Q³ α-cristobalite SiO₂(101) surface (4.9 SiOH nm⁻²), band of the Si-O stretch of OH bonded to Si (mixed with the motion of the slab's own bonds; the lower in wavenumber of 2 such; one mode per cell) at the reacting site before the step O-HfCl3* + N2H4 → O-HfCl2(NHNH2)* + HCl (earlier: HfCl4 binds at O-H and loses Cl as HCl), in-plane cell area of 1.6 nm² by PBEsol (remark: not checked against measurements) => infrared intensity (per cell, field normal to the surface) 80 km/mol